Computed values

According to r2SCAN+rVV10, orthorhombic TaW2 (#69) has an elastic shear modulus of 115 GPa and an elastic modulus (E) of 304 GPa.